DFT results

M'-LuTaO4 in P2/c
functional: r²SCAN
electron polaron migration barrier: 0.19 eV

rhombohedral NdBrF$_2$ in R$\bar{3}$m
functional: r²SCAN+rVV10
electron polaron migration barrier: 0.07 eV